First-principles data

4H-SiC, point defect Nb_C, 4H polytype, quasi-cubic (k) C site, charge +1, Nb relaxed off the site, no free-carrier scattering, 1e20 defects/cm³, 300 K, relaxation-time approximation
functional: r²SCAN + T-matrix and Boltzmann transport
remark: this method missed its lab check on dopants that give free carriers; the defect's scattering is probably a little low
frequency below which phonons carry 50% of the heat: 2.1 THz
phonon mean free path at 50% cumulative thermal conductivity: 2400 nm